{"compound": "LaYC3", "space_group": "I213", "method": "DFT (r2SCAN)", "absorption of a small sphere in water (400 to 700 nm) [μm²/μm³]": 33, "absorption of a small sphere in water (700 to 1350 nm) [μm²/μm³]": 5.9}
{"compound": "PbSn3Se4", "space_group": "Cmmm", "method": "r²SCAN+rVV10", "absorption of a small sphere in water (400 to 700 nm) [μm²/μm³]": 7.8, "absorption of a small sphere in water (700 to 1350 nm) [μm²/μm³]": 1.9}
{"compound": "Hf4ZrN6", "space_group": "Cmcm", "method": "DFT (r2SCAN)", "absorption of a small sphere in water (400 to 700 nm) [μm²/μm³]": 14, "absorption of a small sphere in water (700 to 1350 nm) [μm²/μm³]": 14}
{"compound": "Nb4GaGeC2", "space_group": "P-6m2", "method": "DFT (r2SCAN)", "absorption of a small sphere in water (400 to 700 nm) [μm²/μm³]": 12, "absorption of a small sphere in water (700 to 1350 nm) [μm²/μm³]": 5.4}
{"compound": "ScRhPtAu", "space_group": "Pmmm", "method": "DFT (r2SCAN)", "absorption of a small sphere in water (400 to 700 nm) [μm²/μm³]": 8.6, "absorption of a small sphere in water (700 to 1350 nm) [μm²/μm³]": 4.8}
{"compound": "LaYAu2Bi4", "space_group": "P4mm", "method": "r²SCAN+rVV10", "absorption of a small sphere in water (400 to 700 nm) [μm²/μm³]": 14, "absorption of a small sphere in water (700 to 1350 nm) [μm²/μm³]": 4.0}
{"compound": "Ca2Rh5InSi2", "space_group": "P4/mbm", "method": "DFT (r2SCAN)", "absorption of a small sphere in water (400 to 700 nm) [μm²/μm³]": 20, "absorption of a small sphere in water (700 to 1350 nm) [μm²/μm³]": 5.4}
{"compound": "Th2Au", "space_group": "I4/mcm", "method": "DFT (r2SCAN)", "absorption of a small sphere in water (400 to 700 nm) [μm²/μm³]": 13, "absorption of a small sphere in water (700 to 1350 nm) [μm²/μm³]": 2.7}
{"compound": "Ca2LaAl9", "space_group": "R-3m", "method": "DFT (r2SCAN)", "absorption of a small sphere in water (400 to 700 nm) [μm²/μm³]": 12, "absorption of a small sphere in water (700 to 1350 nm) [μm²/μm³]": 3.2}
{"compound": "MgIn2Ga9", "space_group": "P4/mmm", "method": "DFT (r2SCAN)", "absorption of a small sphere in water (400 to 700 nm) [μm²/μm³]": 3.7, "absorption of a small sphere in water (700 to 1350 nm) [μm²/μm³]": 1.1}
{"compound": "Sr3Zn2Sn4", "space_group": "C2/m", "method": "DFT (r2SCAN)", "absorption of a small sphere in water (400 to 700 nm) [μm²/μm³]": 13, "absorption of a small sphere in water (700 to 1350 nm) [μm²/μm³]": 4.5}
{"compound": "Ca2Ni4AlGe3", "space_group": "P-4m2", "method": "DFT (r2SCAN)", "absorption of a small sphere in water (400 to 700 nm) [μm²/μm³]": 28, "absorption of a small sphere in water (700 to 1350 nm) [μm²/μm³]": 5.9}
{"compound": "La2PI2", "space_group": "P-3m1", "method": "r²SCAN+rVV10", "absorption of a small sphere in water (400 to 700 nm) [μm²/μm³]": 8.1, "absorption of a small sphere in water (700 to 1350 nm) [μm²/μm³]": 13}
{"compound": "Ba2Au7Ge", "space_group": "P-4m2", "method": "DFT (r2SCAN)", "absorption of a small sphere in water (400 to 700 nm) [μm²/μm³]": 22, "absorption of a small sphere in water (700 to 1350 nm) [μm²/μm³]": 5.5}
{"compound": "MgNi2Ga5", "space_group": "Immm", "method": "DFT (r2SCAN)", "absorption of a small sphere in water (400 to 700 nm) [μm²/μm³]": 13, "absorption of a small sphere in water (700 to 1350 nm) [μm²/μm³]": 4.1}
{"compound": "Mg3Pt2Sn2", "space_group": "P63/mmc", "method": "DFT (r2SCAN)", "absorption of a small sphere in water (400 to 700 nm) [μm²/μm³]": 19, "absorption of a small sphere in water (700 to 1350 nm) [μm²/μm³]": 4.9}
{"compound": "Hf3Pt12Cu", "space_group": "P4/mmm", "method": "DFT (r2SCAN)", "absorption of a small sphere in water (400 to 700 nm) [μm²/μm³]": 9.4, "absorption of a small sphere in water (700 to 1350 nm) [μm²/μm³]": 3.4}
{"compound": "BiAs", "space_group": "Fm-3m", "method": "r²SCAN+rVV10", "absorption of a small sphere in water (400 to 700 nm) [μm²/μm³]": 2.1, "absorption of a small sphere in water (700 to 1350 nm) [μm²/μm³]": 0.54}
{"compound": "YNi2Al3", "space_group": "P6/mmm", "method": "DFT (r2SCAN)", "absorption of a small sphere in water (400 to 700 nm) [μm²/μm³]": 15, "absorption of a small sphere in water (700 to 1350 nm) [μm²/μm³]": 9.1}
{"compound": "La3AgAl2", "space_group": "P4/mmm", "method": "DFT (r2SCAN)", "absorption of a small sphere in water (400 to 700 nm) [μm²/μm³]": 18, "absorption of a small sphere in water (700 to 1350 nm) [μm²/μm³]": 3.7}
{"compound": "Mg3NiGa3Ge2", "space_group": "P-62m", "method": "DFT (r2SCAN)", "absorption of a small sphere in water (400 to 700 nm) [μm²/μm³]": 10, "absorption of a small sphere in water (700 to 1350 nm) [μm²/μm³]": 2.7}
{"compound": "La2GaSb", "space_group": "Cmcm", "method": "r²SCAN+rVV10", "absorption of a small sphere in water (400 to 700 nm) [μm²/μm³]": 15, "absorption of a small sphere in water (700 to 1350 nm) [μm²/μm³]": 5.2}
{"compound": "HoPtBi", "space_group": "F-43m", "method": "DFT (r2SCAN)", "absorption of a small sphere in water (400 to 700 nm) [μm²/μm³]": 10, "absorption of a small sphere in water (700 to 1350 nm) [μm²/μm³]": 2.5}
{"compound": "NbPd2Pt", "space_group": "I4/mmm", "method": "DFT (r2SCAN)", "absorption of a small sphere in water (400 to 700 nm) [μm²/μm³]": 5.9, "absorption of a small sphere in water (700 to 1350 nm) [μm²/μm³]": 3.4}
{"compound": "Y3RuAu2", "space_group": "P4/mmm", "method": "DFT (r2SCAN)", "absorption of a small sphere in water (400 to 700 nm) [μm²/μm³]": 25, "absorption of a small sphere in water (700 to 1350 nm) [μm²/μm³]": 7.0}
{"compound": "Sc2ZrIr2", "space_group": "P-3m1", "method": "DFT (r2SCAN)", "absorption of a small sphere in water (400 to 700 nm) [μm²/μm³]": 13, "absorption of a small sphere in water (700 to 1350 nm) [μm²/μm³]": 6.1}
{"compound": "Ta2Ru5AlB2", "space_group": "P4/mbm", "method": "DFT (r2SCAN)", "absorption of a small sphere in water (400 to 700 nm) [μm²/μm³]": 7.4, "absorption of a small sphere in water (700 to 1350 nm) [μm²/μm³]": 4.0}
{"compound": "Sc6CP2S3", "space_group": "C2/m", "method": "DFT (r2SCAN)", "absorption of a small sphere in water (400 to 700 nm) [μm²/μm³]": 10, "absorption of a small sphere in water (700 to 1350 nm) [μm²/μm³]": 16}
{"compound": "HfSn", "space_group": "P213", "method": "DFT (r2SCAN)", "absorption of a small sphere in water (400 to 700 nm) [μm²/μm³]": 15, "absorption of a small sphere in water (700 to 1350 nm) [μm²/μm³]": 6.8}
{"compound": "Y3Pd12Ag", "space_group": "P4/mmm", "method": "DFT (r2SCAN)", "absorption of a small sphere in water (400 to 700 nm) [μm²/μm³]": 11, "absorption of a small sphere in water (700 to 1350 nm) [μm²/μm³]": 7.4}
{"compound": "Sc3MgHf2", "space_group": "P4/mmm", "method": "DFT (r2SCAN)", "absorption of a small sphere in water (400 to 700 nm) [μm²/μm³]": 21, "absorption of a small sphere in water (700 to 1350 nm) [μm²/μm³]": 5.7}
{"compound": "MgAu7", "space_group": "I4/mmm", "method": "DFT (r2SCAN)", "absorption of a small sphere in water (400 to 700 nm) [μm²/μm³]": 29, "absorption of a small sphere in water (700 to 1350 nm) [μm²/μm³]": 1.5}